Simulation summary

## potassium manganese tin iodide K2MnSnI6 in R-3
r²SCAN+U+rVV10 results
electric field gradient Vzz at K: 0.89 ×10²¹ V/m²
K-site field-gradient asymmetry parameter: 0.00
abs(CQ) for K: 1.30 MHz
highest K NQR frequency: 0.652 MHz
electric field gradient Vzz at Mn: 0.32 ×10²¹ V/m²
Mn-site field-gradient asymmetry parameter: 0.01

## Cs2CeTb2Se6 in C2/m
r²SCAN+rVV10 results
Ce–Se nearest-neighbor distance: 2.86 angstrom
Tb–Se nearest-neighbor distance: 2.88 angstrom
Cs–Se nearest-neighbor distance: 3.60 angstrom

## Hf4Fe3Pd in Pmmm
r²SCAN results
Pd magnetic moment: 0.07 μB

## C12H11BrO4 in P-1
r²SCAN+rVV10 results
hole effective mass at 7 degrees from the crystallographic a direction: 1.9 m0
valence-band hole effective mass at an angle of 11° to the reciprocal axis c*: 12 m0
effective mass of holes at 6° to the ac-plane normal: 27 m0

## La4GeAsN in Cmcm
r²SCAN+rVV10 results
enthalpy of formation: -1.21 eV atom⁻¹

## ScTi3Rh12 intermetallic in P4/mmm
r²SCAN results
L* (CIELAB colour): 84
CIE 1976 a* coordinate: 2
CIELAB b* (+ yellow, − blue): 0.00
metric chroma C*ab: 2

## Mg5Pt6In in Immm
r²SCAN results
average Mg Bader charge: 1.63 e
average Pt Bader charge: -1.48 e
average In Bader charge: 0.75 e

## europium technetium hydride Eu2TcH6 in Fm-3m
r²SCAN results
Eu magnetic moment: 6.52 μB
Tc magnetic moment: -0.21 μB

## PdCu3Al2 intermetallic in Fddd
r²SCAN results
optical absorption per unit volume of a small spherical particle in water between 400 and 700 nm: 21 μm²/μm³
optical absorption per unit volume of a small spherical particle in water between 700 and 1350 nm: 3.1 μm²/μm³

## NaSrSb in P-62m
r²SCAN+rVV10 results
compression modulus: 33 GPa

## BaSrAu4 in P6/mmm
r²SCAN results
reflectance trough wavelength: 420 nm
reflectance at the dip minimum: 29 %

## LaMgGa6 intermetallic in Pmm2
r²SCAN results
L* (CIELAB colour): 88
CIE 1976 a* coordinate: -1
CIELAB b* (+ yellow, − blue): 2
metric chroma C*ab: 2